Computed values

Q: What does HSE06 at r2SCAN's lattice give for an indium–silicon defect pair (In$_{\mathrm{Hf}}$–Si$_{\mathrm{Hf}}$) in monoclinic hafnia (P2$_1$/c) (C1-symmetric defect with net charge -1)?
A: The mean distance from Si to 2 O neighbours (for the defect's Si) is 1.646 Å.